Relaxed structures from a DFT study of these cases:
- N on O's site with added F near the interface of amorphous Al2O3 on amorphous InGaZnO4
- N on O's site near the interface of amorphous Al2O3 on amorphous InGaZnO4

They can include metastable forms and reference structures, such as a clean host or a free molecule. Learned potentials proposed many of the starting structures, and made any amorphous part.

A periodic cell (Al52Ga20In20O158Zn20), relaxed in r2SCAN:
270
Lattice="11 0 0 0 11 0 0 0 25.6374" pbc="T T T"
Ga 8.339 3.643 0.241
O 0.259 9.9 0.241
O 5.496 7.142 0.329
O 7.515 9.474 0.259
In 2.561 3.894 0.556
Zn 3.553 0.469 0.729
Zn 6.883 0.243 0.784
O 8.949 5.231 0.996
Ga 5.662 5.297 0.964
In 9.38 9.082 1.017
In 3.514 7.506 1.141
O 1.36 7.691 1.134
O 5.831 3.272 1.156
In 10.945 6.085 1.156
O 3.828 5.344 1.417
O 9.136 2.587 1.56
Zn 0.019 2.862 1.732
O 0.423 0.919 1.786
O 3.2 2.137 1.798
O 3.227 9.834 1.751
Zn 1.357 9.599 1.909
O 0.999 4.444 2.197
O 5.65 0.308 2.364
O 9.567 7.446 2.402
O 8.679 10.612 2.397
Ga 5.459 2.148 2.522
O 6.381 5.718 2.692
Zn 8.371 5.769 2.805
Ga 10.267 0.276 3.057
O 4.275 7.725 3.11
Zn 8.631 2.898 3.364
O 0.197 9.63 3.492
Ga 2.741 2.012 3.605
O 6.953 2.163 3.698
O 0.953 6.671 3.723
In 4.13 9.902 3.662
Zn 4.835 4.859 3.776
O 4.45 2.816 3.974
Ga 1.406 4.85 4.044
Ga 10.489 7.794 3.951
In 7.271 0.034 4.084
O 9.362 4.47 4.226
In 6.123 7.429 4.208
Zn 2.813 7.126 4.269
O 9.863 1.456 4.403
O 1.41 2.959 4.382
O 5.962 9.482 4.528
O 2.903 0.436 4.552
O 3.156 5.249 4.676
O 8.113 7.037 4.815
O 6.296 4.459 5.153
Zn 1.171 9.525 5.22
Zn 10.678 3.228 5.303
O 2.924 8.775 5.255
Ga 5.745 2.682 5.411
O 8.592 10.102 5.519
O 10.662 8.132 5.747
O 6.41 1.044 5.862
In 8.244 5.157 5.867
O 0.77 4.89 5.992
O 5.332 6.959 6.08
In 9.794 0.554 6.388
Zn 2.727 0.608 6.537
In 8.628 8.291 6.623
O 0.797 10.719 6.731
O 4.577 3.234 6.865
Zn 5.495 5.175 6.94
Zn 0.21 6.524 6.912
O 9.872 2.622 6.98
In 2.55 4.258 6.965
In 3.851 7.998 7.061
O 9.255 6.353 7.409
In 6.35 10.723 7.411
O 4.152 10.319 7.45
O 7.264 4.383 7.598
O 2.345 2.19 7.661
O 1.655 7.745 7.674
O 3.797 5.662 7.939
O 8.404 0.478 8.003
O 7.051 8.83 7.962
Ga 0.848 9.402 8.057
In 7.879 2.525 8.37
Ga 4.166 2.259 8.487
O 5.965 1.578 8.632
O 10.091 9.099 8.621
In 0.054 3.057 8.697
O 1.295 4.625 8.962
Zn 8.149 5.499 9.002
O 4.145 8.188 9.207
Ga 3.921 10.091 9.356
O 10.984 1.163 9.526
O 1.958 9.805 9.487
O 9.153 3.78 9.566
Zn 2.241 7.602 9.616
Ga 4.4 5.275 9.675
O 6.094 5.944 9.68
O 3.661 0.923 9.778
In 6.347 8.021 9.807
In 9.381 10.901 9.812
O 4.075 3.465 9.99
Zn 1.708 0.686 10.112
Ga 9.993 7.955 10.136
O 8.409 7.031 10.286
O 5.654 10.04 10.318
Zn 6.265 0.915 10.455
O 0.547 7.103 10.459
O 8.11 1.351 10.579
O 3.207 6.162 10.881
In 1.127 5.204 11.051
O 9.793 9.444 11.287
Ga 3.776 2.324 11.503
In 9.079 2.92 11.551
O 2.194 1.448 11.817
O 0.243 3.492 11.771
O 6.802 3.581 11.867
Zn 7.994 6.204 12.038
Ga 4.029 7.46 11.987
O 3.355 9.237 11.986
O 5.243 1.22 12.1
O 5.844 7.803 12.067
Zn 5.055 10.255 12.297
O 9.243 4.746 12.701
O 6.739 4.763 12.796
O 10.04 1.468 12.954
O 4.243 3.389 13.015
Ga 0.92 1.496 13.113
Ga 9.788 9.003 13.064
O 8.34 7.8 13.212
Ga 2.099 9.36 13.316
Ga 5.88 2.451 13.399
O 0.891 5.529 13.355
O 0.568 8.289 13.367
Al 10.893 4.084 13.542
O 3.48 6.896 13.591
Ga 6.64 8.295 13.739
Zn 3.713 4.984 13.765
O 6.203 10.102 13.905
O 1.409 10.913 14.002
O 7.608 2.565 14.094
Al 8.122 4.284 14.061
O 1.048 2.885 14.279
Al 0.721 6.864 14.461
O 9.542 10.02 14.546
In 9.226 1.213 14.88
O 9.68 3.976 14.944
O 3.01 9.17 14.973
O 7.501 5.631 15.068
O 5.29 1.575 15.15
O 5.78 7.623 15.279
O 10.25 7.177 15.415
Al 3.633 7.493 15.395
Al 6.118 0.014 15.463
O 4.18 5.716 15.619
O 1.96 6.714 15.676
Al 1.963 10.463 15.745
O 3.095 3.498 15.868
Al 9.917 8.943 15.906
Al 5.895 5.783 15.952
O 7.744 0.322 16.135
Al 1.413 2.617 16.058
Al 8.738 6.483 16.074
O 2.268 1.086 16.271
Al 2.477 5.111 16.328
O 10.621 1.926 16.411
Al 4.614 2.739 16.372
O 8.311 8.242 16.37
O 0.479 9.629 16.413
O 0.782 4.322 16.576
Al 9.965 3.635 16.724
O 5.865 4.06 16.651
O 5.537 9.829 16.672
Al 6.606 8.333 16.907
O 8.173 2.731 17.191
O 8.943 5.139 17.221
O 3.946 7.754 17.316
O 6.674 6.474 17.416
Al 7.365 4.202 17.606
O 2.724 10.185 17.576
Al 7.895 1.095 17.747
Al 4.245 9.414 17.826
O 4.335 1.911 17.893
O 2.651 5.312 18.059
Al 0.991 9.551 18.146
Al 2.639 1.081 18.16
O 1.572 2.559 18.166
Al 2.895 6.967 18.545
O 10.292 3.477 18.572
Al 1.144 4.341 18.57
O 6.5 0.538 18.663
O 9.353 0.749 18.69
Al 10.91 1.787 18.702
O 1.455 7.942 18.672
O 6.809 8.6 18.675
O 10.251 9.057 18.676
O 0.898 0.199 18.853
O 0.083 5.752 18.894
Al 7.217 6.889 19.136
O 7.511 4.614 19.312
Al 9.446 5.023 19.274
Al 10.709 7.416 19.343
O 8.93 6.819 19.398
Al 5.111 1.466 19.48
O 4.577 9.496 19.559
Al 9.477 10.284 19.676
Al 6.359 9.969 19.824
O 3.37 0.861 19.894
O 3.587 6.764 20.161
O 5.961 2.795 20.436
O 1.826 4.281 20.372
O 6.061 6.346 20.356
O 0.409 1.895 20.506
O 7.989 10.197 20.527
Al 6.236 4.579 20.726
Al 0.947 0.194 20.756
O 1.998 9.747 20.817
O 5.63 0.36 20.943
O 9.797 4.684 20.992
Al 3.724 10.356 20.966
Al 2.947 5.434 21.119
O 0.11 7.439 21.067
O 10.406 10.391 21.131
Al 4.994 7.501 21.231
Al 1.275 3.014 21.477
O 6.251 8.778 21.479
O 4.384 4.529 21.675
Al 6.607 1.687 21.768
Al 1.658 8.182 21.79
Al 0.087 5.755 21.874
O 3.608 8.489 22.029
O 8.248 2.346 22.224
O 1.875 6.313 22.221
Al 7.628 9.645 22.154
O 7.195 4.83 22.279
Al 8.879 4.174 22.425
O 2.653 2.432 22.496
O 0.995 0.43 22.58
O 0.487 3.998 22.682
O 3.87 10.983 22.771
Al 4.117 3.297 22.903
Al 10.607 10.227 22.908
O 5.112 6.74 23.034
O 9.065 9.062 23.021
O 7.118 0.158 23.085
O 5.57 2.289 23.131
O 9.774 5.915 23.122
Al 2.458 0.846 23.337
O 0.772 8.849 23.298
Al 6.523 5.816 23.591
Al 4.126 8.108 23.658
Al 5.38 10.996 23.719
Al 8.585 1.57 23.809
Al 9.263 7.438 23.77
O 9.972 0.506 24.209
O 9.331 3.492 24.181
O 7.54 7.177 24.171
O 5.379 9.259 24.228
Al 0.106 3.897 24.362
O 4.017 3.477 24.674
O 2.836 8.066 24.804
O 2.156 0.532 25.011
Al 5.696 2.694 25.024
O 6.534 4.633 24.954
Al 1.027 8.382 25.027
Al 6.53 8.276 25.146
O 7.474 1.997 25.168
O 1.006 5.126 25.229
O 10.252 7.646 25.228
O 5.19 0.855 25.28
O 0.613 2.562 25.402
Al 0.437 0.731 25.532

A periodic cell (Al52Ga20In20O158Zn20), relaxed in r2SCAN:
270
Lattice="11 0 0 0 11 0 0 0 25.6374" pbc="T T T"
Ga 8.321 3.805 0.321
O 7.589 9.508 0.257
O 0.303 9.936 0.28
In 2.602 3.98 0.506
Zn 6.928 0.283 0.642
O 5.695 7.226 0.637
Zn 3.558 0.546 0.707
Ga 5.723 5.347 1.077
O 8.986 5.366 1.148
In 3.594 7.54 1.107
In 9.431 9.095 1.079
O 5.843 3.261 1.177
In 10.966 6.169 1.206
O 1.409 7.734 1.153
O 3.866 5.413 1.343
O 9.148 2.683 1.55
Zn 0.041 2.92 1.645
O 3.366 9.8 1.599
O 3.128 2.232 1.66
O 0.472 0.999 1.763
Zn 1.49 9.636 1.889
O 0.979 4.498 2.199
O 5.81 0.288 2.318
O 8.881 10.596 2.492
Ga 5.788 2.126 2.561
O 9.704 7.584 2.591
O 6.44 5.626 2.834
Zn 8.498 5.86 3.029
Ga 10.451 0.308 3.102
O 4.34 7.723 3.134
Zn 8.868 2.929 3.436
Ga 2.873 2.041 3.458
In 4.348 9.885 3.478
O 0.472 9.752 3.585
O 7.234 2.055 3.689
O 1.091 6.77 3.728
O 4.625 2.691 3.927
Zn 5.021 4.737 3.912
Ga 1.404 4.919 3.968
O 2.965 0.344 4.09
Ga 10.775 8.018 4.057
In 7.42 10.939 4.061
O 9.441 4.517 4.286
Zn 2.893 7.187 4.306
In 6.104 7.329 4.34
O 1.697 3.036 4.41
O 10.14 1.494 4.467
O 6.096 9.406 4.459
O 3.266 5.25 4.562
O 8.041 6.88 4.964
Zn 1.764 10.243 5.1
O 6.328 4.259 5.315
O 3.03 8.816 5.287
Ga 5.783 2.528 5.507
Zn 0.058 3.1 5.606
O 8.663 10.041 5.563
O 0.869 4.953 5.845
O 6.643 0.985 5.867
O 10.696 8.132 5.89
In 8.271 4.921 5.973
O 5.357 6.853 6.251
In 9.717 0.626 6.382
In 2.816 4.119 6.377
O 4.339 2.676 6.749
In 8.681 8.163 6.653
O 0.746 10.695 6.705
Zn 0.257 6.448 6.829
O 9.684 2.73 6.99
In 3.914 8.058 7.07
O 1.471 2.715 7.237
O 9.357 6.196 7.406
O 4.526 10.093 7.413
In 6.544 10.655 7.406
Zn 5.687 5.477 7.682
O 1.735 7.561 7.668
Zn 1.801 0.94 7.772
O 7.285 4.318 7.751
O 3.722 5.327 7.844
Ga 0.76 9.136 7.775
O 7.182 8.776 7.986
O 8.506 0.46 8.052
Ga 4.441 2.148 8.498
In 7.934 2.503 8.586
O 6.09 1.419 8.706
O 10.136 9.023 8.652
In 0.078 3.206 8.773
O 3.27 0.809 9.057
Zn 8.335 5.553 9.07
O 4.229 8.162 9.222
Ga 4.036 10.049 9.219
O 0.227 1.107 9.277
O 1.924 9.651 9.287
Ga 3.235 4.91 9.549
O 9.272 3.794 9.641
O 1.401 4.565 9.572
O 6.204 5.979 9.578
Zn 2.145 7.674 9.689
In 6.393 8.062 9.828
In 9.581 10.878 9.784
O 3.938 3.242 9.887
O 8.389 7.18 10.211
Zn 1.674 0.242 10.332
Ga 9.999 7.958 10.287
O 5.534 10.214 10.446
O 8.278 1.226 10.588
O 0.515 7.075 10.626
Zn 6.302 1.131 10.745
O 3.104 6.306 10.777
O 6.747 3.123 10.879
O 10.001 9.531 11.349
Zn 6.829 5.579 11.435
Ga 3.48 2.601 11.623
In 1.109 5.281 11.577
O 2.043 1.38 11.734
In 8.9 2.935 11.686
O 5.835 3.852 11.807
Ga 4.021 7.399 11.962
O 5.872 7.539 12.022
O 3.3 9.193 11.987
O 10.856 3.632 12.091
O 4.867 1.453 12.252
O 2.795 4.111 12.353
O 8.319 4.878 12.448
Zn 4.811 10.467 12.37
O 9.979 1.301 12.956
Ga 0.828 1.333 13.123
Ga 9.752 9.104 13.141
O 8.332 7.992 13.296
Ga 2.088 9.196 13.37
O 0.492 8.264 13.511
Ga 5.606 2.784 13.612
O 3.457 6.865 13.574
O 0.625 5.548 13.662
Ga 6.614 8.292 13.677
O 7.504 2.613 13.844
Al 0.018 3.942 13.828
Zn 3.982 4.731 13.766
O 6.031 10.088 13.875
O 1.468 10.826 13.985
Al 8.053 4.316 14.059
O 1.06 2.657 14.355
Al 0.576 6.919 14.692
O 9.582 10.095 14.668
In 9.153 1.205 14.867
O 9.576 3.881 14.867
O 3.023 9.142 15.016
O 7.419 5.604 15.071
O 5.219 1.56 15.255
Al 3.627 7.452 15.347
O 5.717 7.612 15.254
Al 6.026 0.002 15.442
O 4.103 5.701 15.66
O 10.149 7.21 15.66
Al 1.956 10.428 15.733
O 1.929 6.759 15.766
O 3.032 3.457 15.899
Al 5.819 5.752 15.936
Al 9.848 8.994 16.03
O 7.652 0.362 16.108
Al 1.382 2.554 16.139
Al 8.557 6.553 16.177
O 2.237 1.028 16.325
Al 2.425 5.09 16.27
Al 4.57 2.76 16.418
O 8.196 8.348 16.397
O 0.485 9.627 16.425
O 10.546 1.916 16.46
O 0.693 4.295 16.479
Al 9.896 3.623 16.73
O 5.469 9.842 16.696
O 5.795 4.083 16.751
Al 6.503 8.345 16.889
O 8.111 2.741 17.211
O 8.89 5.12 17.209
O 3.95 7.731 17.334
O 6.715 6.487 17.358
Al 7.312 4.214 17.642
Al 7.84 1.092 17.73
O 2.717 10.173 17.666
O 4.287 1.953 17.949
Al 4.215 9.375 17.863
O 2.564 5.266 18.012
O 1.521 2.558 18.145
Al 0.968 9.573 18.14
Al 2.617 1.073 18.177
Al 2.774 6.939 18.421
O 10.255 3.493 18.581
Al 1.095 4.336 18.583
O 1.38 7.954 18.639
O 10.194 9.086 18.634
O 6.455 0.528 18.666
O 9.296 0.762 18.696
Al 10.859 1.789 18.696
O 6.701 8.583 18.687
O 0.858 0.203 18.872
O 0.051 5.763 18.889
Al 7.178 6.866 19.129
O 7.45 4.71 19.332
Al 9.413 5.053 19.262
Al 10.677 7.439 19.317
O 8.9 6.853 19.357
Al 5.101 1.522 19.498
O 4.537 9.376 19.659
Al 9.466 10.304 19.683
Al 6.364 10.005 19.826
O 3.334 0.882 19.908
O 3.47 6.792 20.031
O 5.954 6.416 20.332
O 1.808 4.289 20.363
O 0.404 1.915 20.5
O 5.982 2.813 20.469
O 7.979 10.2 20.538
Al 0.95 0.209 20.759
Al 6.155 4.644 20.779
Al 4.849 7.783 20.792
O 5.566 0.373 20.915
O 2.034 9.767 20.872
O 9.753 4.736 20.986
O 0.092 7.473 21.046
Al 3.73 10.462 20.985
Al 2.927 5.481 21.07
O 10.414 10.399 21.128
Al 1.274 3.028 21.483
O 6.212 8.789 21.479
O 4.37 4.585 21.623
Al 6.601 1.681 21.834
Al 1.654 8.185 21.803
Al 0.064 5.786 21.851
O 3.62 8.334 22.04
O 1.84 6.308 22.196
Al 7.593 9.637 22.166
O 8.264 2.366 22.28
O 7.179 4.881 22.309
Al 8.86 4.216 22.424
O 2.68 2.483 22.505
O 0.996 0.476 22.575
O 0.441 4.004 22.667
O 3.857 10.97 22.78
Al 4.14 3.39 22.911
Al 10.601 10.261 22.911
O 6.993 0.126 23.034
O 9.058 9.101 23.029
O 5.606 2.418 23.138
O 9.793 5.954 23.138
Al 2.465 0.89 23.331
O 0.758 8.871 23.308
O 5.032 6.482 23.566
Al 6.581 5.798 23.71
Al 4.152 7.952 23.657
Al 5.343 10.87 23.748
Al 9.291 7.484 23.793
Al 8.708 1.744 23.901
O 10 0.551 24.23
O 9.321 3.564 24.231
O 7.585 7.198 24.21
O 5.373 9.166 24.264
Al 0.109 3.965 24.359
O 4.067 3.523 24.68
O 2.84 8.07 24.789
O 2.165 0.556 24.993
Al 5.713 2.68 25.029
Al 1.06 8.418 25.041
O 6.714 4.652 25.105
O 5.187 0.847 25.236
O 7.494 1.982 25.192
O 1.002 5.177 25.247
Al 6.572 8.267 25.212
O 10.274 7.688 25.264
O 0.616 2.599 25.352
Al 0.462 0.766 25.529
